1. NbZrSi₂ [No. 47]: PBEsol atomic volume 16.4 A^3/atom
2. MoTi [No. 65]: LDA atomic volume 15.1 A^3/atom